Ba4As [Fdd2] / r²SCAN+rVV10 / plasma frequency 0.33 eV / r.m.s. Fermi speed 1.42 ×10⁵ m/s / product of resistivity and mean free path 689 ×10⁻¹⁶ Ω m² / lowest plasma frequency ωp 0.27 eV / largest principal value of ωp 0.41 eV / resistivity scaling figure of merit ρλ for the best axis 503 ×10⁻¹⁶ Ω m²
NbPdGe [Pnma] / r2SCAN meta-GGA / plasma frequency 2.72 eV / r.m.s. Fermi speed 2.78 ×10⁵ m/s / product of resistivity and mean free path 19.8 ×10⁻¹⁶ Ω m² / lowest plasma frequency ωp 2.52 eV / largest principal value of ωp 2.83 eV / resistivity scaling figure of merit ρλ for the best axis 18.2 ×10⁻¹⁶ Ω m²
Sr2Ni4GeSi [P-3m1] / r2SCAN meta-GGA / plasma frequency 5.38 eV / r.m.s. Fermi speed 6.19 ×10⁵ m/s / product of resistivity and mean free path 10.9 ×10⁻¹⁶ Ω m² / lowest plasma frequency ωp 1.51 eV / largest principal value of ωp 6.50 eV / resistivity scaling figure of merit ρλ for the best axis 7.51 ×10⁻¹⁶ Ω m²
SrPt2Al5 [Immm] / r2SCAN meta-GGA / plasma frequency 4.80 eV / r.m.s. Fermi speed 7.59 ×10⁵ m/s / product of resistivity and mean free path 17.9 ×10⁻¹⁶ Ω m² / lowest plasma frequency ωp 4.19 eV / largest principal value of ωp 5.54 eV / resistivity scaling figure of merit ρλ for the best axis 13.8 ×10⁻¹⁶ Ω m²
HfZr4C4 [I4/m] / r2SCAN meta-GGA / plasma frequency 3.34 eV / r.m.s. Fermi speed 5.13 ×10⁵ m/s / product of resistivity and mean free path 23.5 ×10⁻¹⁶ Ω m² / lowest plasma frequency ωp 3.33 eV / largest principal value of ωp 3.35 eV / resistivity scaling figure of merit ρλ for the best axis 22.3 ×10⁻¹⁶ Ω m²
YRe4B4 [P42/nmc] / r2SCAN meta-GGA / plasma frequency 3.41 eV / r.m.s. Fermi speed 2.94 ×10⁵ m/s / product of resistivity and mean free path 13.6 ×10⁻¹⁶ Ω m² / lowest plasma frequency ωp 1.95 eV / largest principal value of ωp 3.94 eV / resistivity scaling figure of merit ρλ for the best axis 10.4 ×10⁻¹⁶ Ω m²
La4CuGe8 [Pmm2] / r2SCAN meta-GGA / plasma frequency 3.59 eV / r.m.s. Fermi speed 5.61 ×10⁵ m/s / product of resistivity and mean free path 24.0 ×10⁻¹⁶ Ω m² / lowest plasma frequency ωp 0.78 eV / largest principal value of ωp 4.57 eV / resistivity scaling figure of merit ρλ for the best axis 15.0 ×10⁻¹⁶ Ω m²
Th2BeSiC [P21/m] / r2SCAN meta-GGA / plasma frequency 2.33 eV / r.m.s. Fermi speed 3.52 ×10⁵ m/s / product of resistivity and mean free path 33.8 ×10⁻¹⁶ Ω m² / lowest plasma frequency ωp 2.27 eV / largest principal value of ωp 2.40 eV / resistivity scaling figure of merit ρλ for the best axis 31.1 ×10⁻¹⁶ Ω m²
La2MgRhO6 [P-1] / r2SCAN meta-GGA / plasma frequency 0.87 eV / r.m.s. Fermi speed 1.18 ×10⁵ m/s / product of resistivity and mean free path 80.5 ×10⁻¹⁶ Ω m² / lowest plasma frequency ωp 0.70 eV / largest principal value of ωp 1.07 eV / resistivity scaling figure of merit ρλ for the best axis 55.8 ×10⁻¹⁶ Ω m²
Ni4Al3Si [R3] / r2SCAN meta-GGA / plasma frequency 4.13 eV / r.m.s. Fermi speed 5.68 ×10⁵ m/s / product of resistivity and mean free path 17.0 ×10⁻¹⁶ Ω m² / lowest plasma frequency ωp 4.05 eV / largest principal value of ωp 4.28 eV / resistivity scaling figure of merit ρλ for the best axis 15.6 ×10⁻¹⁶ Ω m²
Sc3Ni8Sb [R3m] / r2SCAN meta-GGA / plasma frequency 1.92 eV / r.m.s. Fermi speed 1.59 ×10⁵ m/s / product of resistivity and mean free path 22.7 ×10⁻¹⁶ Ω m² / lowest plasma frequency ωp 1.92 eV / largest principal value of ωp 1.93 eV / resistivity scaling figure of merit ρλ for the best axis 22.4 ×10⁻¹⁶ Ω m²
CeRuAl [Pnma] / r2SCAN meta-GGA / plasma frequency 1.29 eV / r.m.s. Fermi speed 1.18 ×10⁵ m/s / product of resistivity and mean free path 38.2 ×10⁻¹⁶ Ω m² / lowest plasma frequency ωp 1.02 eV / largest principal value of ωp 1.47 eV / resistivity scaling figure of merit ρλ for the best axis 29.8 ×10⁻¹⁶ Ω m²
Ni2Pt2Cu [Immm] / r2SCAN meta-GGA / plasma frequency 5.47 eV / r.m.s. Fermi speed 4.43 ×10⁵ m/s / product of resistivity and mean free path 8.78 ×10⁻¹⁶ Ω m² / lowest plasma frequency ωp 4.49 eV / largest principal value of ωp 6.50 eV / resistivity scaling figure of merit ρλ for the best axis 6.43 ×10⁻¹⁶ Ω m²
Ti3TaMo [C2/m] / r2SCAN meta-GGA / plasma frequency 3.47 eV / r.m.s. Fermi speed 2.57 ×10⁵ m/s / product of resistivity and mean free path 11.3 ×10⁻¹⁶ Ω m² / lowest plasma frequency ωp 2.30 eV / largest principal value of ωp 4.50 eV / resistivity scaling figure of merit ρλ for the best axis 7.01 ×10⁻¹⁶ Ω m²
SrLaPd4Si4 [P4/mmm] / r2SCAN meta-GGA / plasma frequency 4.83 eV / r.m.s. Fermi speed 5.56 ×10⁵ m/s / product of resistivity and mean free path 12.5 ×10⁻¹⁶ Ω m² / lowest plasma frequency ωp 4.65 eV / largest principal value of ωp 5.17 eV / resistivity scaling figure of merit ρλ for the best axis 12.3 ×10⁻¹⁶ Ω m²
Ag3ZnGa3 [P63/m] / r2SCAN meta-GGA / plasma frequency 5.61 eV / r.m.s. Fermi speed 8.25 ×10⁵ m/s / product of resistivity and mean free path 13.9 ×10⁻¹⁶ Ω m² / lowest plasma frequency ωp 4.92 eV / largest principal value of ωp 6.78 eV / resistivity scaling figure of merit ρλ for the best axis 10.0 ×10⁻¹⁶ Ω m²